tetragonal Pb₄SSe₃ [P4/mmm] | DFT-r2SCAN | length of lattice vector a 4.332 Å | unit-cell parameter c 12.28 Å
hexagonal Hf₄AlC₂Te [P6̄m2], (112̄0) facet, 5.0 Å thin film | DFT-HSE06 | workfunction 3.75 eV